DFT results

compound; space group; case; functional; remark; result; experiment
Pd₉Sn₂Bi; P4/mmm, no. 123; neutral vacancy on the Sn sublattice, simulation box of 24 atoms; SCAN+rVV10; -; average DOS within approximately ±0.4 eV of the Fermi level 0.594 states/eV per atom; -
silver gallium ditelluride (AgGaTe₂); R3m, no. 160; neutral vacancy on the Ga sublattice, simulation box of 28 atoms; HSE06; -; average DOS within approximately ±0.4 eV of the Fermi level 0.301 states/eV per atom; -
Mg₆CrMnO₈; P4/mmm, no. 123; -; PBEsol+U; -; "average DOS within approximately ±0.4 eV of the Fermi level 0.051 states/eV per atom; spin polarization near the Fermi level 85.75 %; largest local magnetic moment (spin contribution) 4.572 Bohr magnetons"; -
MnFeSi₂; P4/mmm, no. 123; -; r²SCAN; doubtful: a missing or small moment may come from starting with too little spin, or none; average DOS within approximately ±0.4 eV of the Fermi level 0.699 states/eV per atom; -
Cs₂WClBr₅; I4mm, no. 107; Na incorporated on the Cs sublattice, substitution level 1/8; r²SCAN+SOC; -; average DOS within approximately ±0.4 eV of the Fermi level 0.672 states/eV per atom; -
UMoC2; Pnma; -; LDA+SOC; -; average DOS within approximately ±0.4 eV of the Fermi level 0.995 states/eV per atom; -
Ta₁₁CdS₂₄; P-62m, no. 189; -; r²SCAN-L; -; average DOS within approximately ±0.4 eV of the Fermi level 0.472 states/eV per atom; -
TaRuP; Pnma; neutral Ru-on-Ta antisite, 24-atom cell; GGA-PBEsol; -; average DOS within approximately ±0.4 eV of the Fermi level 0.398 states/eV per atom; -
La₂Zn₃MnGe₄; P-4m2, no. 115; neutral interstitial Mn, simulation box of 30 atoms; HSE06; -; "average DOS within approximately ±0.4 eV of the Fermi level 0.244 states/eV per atom; spin polarization near the Fermi level -34.11 %; M_tot per cell 14.58 Bohr magnetons; largest local magnetic moment (spin contribution) 4.192 Bohr magnetons"; -
Y2MnPt3Al4; P-4m2; neutral Al vacancy (site 2 of 3), 30-atom cell; HSE12s; -; "average DOS within approximately ±0.4 eV of the Fermi level 0.476 states/eV per atom; spin polarization near the Fermi level -2.93 %; M_tot per cell 11.8 Bohr magnetons; largest local magnetic moment (spin contribution) 4.377 Bohr magnetons"; -
cubic Laves phase LaRh₂; -; Ag incorporated on the Rh sublattice, substitution level 1/16; r²SCAN+rVV10; doubtful: the average over energy may be far from the value at the Fermi level itself, and can even change the other way; average DOS within approximately ±0.4 eV of the Fermi level 0.558 states/eV per atom; -
CuAg3In4Te8; R3m; -; r²SCAN; -; "average DOS within approximately ±0.4 eV of the Fermi level 0.156 states/eV per atom; energy of mixing ΔE_mix (reference states: CuInTe₂ and AgInTe₂, both in space group R3m) 0.223 meV/atom"; -
rock salt nickel monoxide; -; -; r²SCAN; not the ground state; "average DOS within approximately ±0.4 eV of the Fermi level 0.021 states/eV per atom; largest local magnetic moment (spin contribution) 1.694 Bohr magnetons"; ordered moment 1.81 μB (single crystal, for Ni, form factor extrapolated to Q = 0, neutron diffraction)
Fe₄Ir₃Ni; C2/m, no. 12; Os incorporated on the Fe sublattice, substitution level 1/16; r²SCAN; "not the ground state; doubtful: it relaxed to a cell whose proportions differ from the given one's by over 8%"; "average DOS within approximately ±0.4 eV of the Fermi level 0.787 states/eV per atom; spin polarization near the Fermi level -26.91 %; M_tot per cell 57.83 Bohr magnetons; largest local magnetic moment (spin contribution) 3.299 Bohr magnetons"; -
Sr₂Pd₄Zn₃In; P-4m2, no. 115; -; r²SCAN; -; average DOS within approximately ±0.4 eV of the Fermi level 0.362 states/eV per atom; -
FeCo₇; Fm-3m, no. 225; neutral vacancy on the Fe sublattice, simulation box of 32 atoms; GGA-PBEsol; -; "average DOS within approximately ±0.4 eV of the Fermi level 1.156 states/eV per atom; spin polarization near the Fermi level -55.26 %; M_tot per cell 53.48 Bohr magnetons; largest local magnetic moment (spin contribution) 2.574 Bohr magnetons"; -
Fe4CoAl2; R-3m; Hg substituting for Al, 1 in 8; HSE06; -; "average DOS within approximately ±0.4 eV of the Fermi level 0.338 states/eV per atom; spin polarization near the Fermi level -31.20 %; M_tot per cell 48.61 Bohr magnetons; largest local magnetic moment (spin contribution) 3.016 Bohr magnetons"; -
L12 TiRh₃; -; Mg incorporated on the Rh sublattice, substitution level 1/24; HISS; -; average DOS within approximately ±0.4 eV of the Fermi level 0.514 states/eV per atom; -
Ag₈Sn; I4/mmm, no. 139; Pb incorporated on the Ag sublattice (next to 10 Ag and 2 Sn), substitution level 1/24; HSE06; -; average DOS within approximately ±0.4 eV of the Fermi level 0.238 states/eV per atom; -
Hf₂RuRh; Fm-3m, no. 225; Fe incorporated on the Rh sublattice, substitution level 1/8; GGA-PBEsol; -; "average DOS within approximately ±0.4 eV of the Fermi level 0.707 states/eV per atom; spin polarization near the Fermi level 3.59 %; M_tot per cell 0.985 Bohr magnetons; largest local magnetic moment (spin contribution) 0.921 Bohr magnetons"; -
MgSc₂RuC; P4/mmm, no. 123; neutral vacancy on the Sc sublattice, simulation box of 30 atoms; r²SCAN+SOC; -; average DOS within approximately ±0.4 eV of the Fermi level 0.417 states/eV per atom; -
V₅Se₄; I4/m, no. 87; -; r²SCAN+SOC; -; average DOS within approximately ±0.4 eV of the Fermi level 0.713 states/eV per atom; -
ZrVCuAgGa₄; Pmm2, no. 25; -; r²SCAN+D3(BJ)-ATM; doubtful: the cells may be in different spin or electronic states, so their differences needn't come from the stated change; average DOS within approximately ±0.4 eV of the Fermi level 0.579 states/eV per atom; -
1T-TiTe2; P-3m1; -; r²SCAN+rVV10; -; average DOS within approximately ±0.4 eV of the Fermi level 0.469 states/eV per atom; -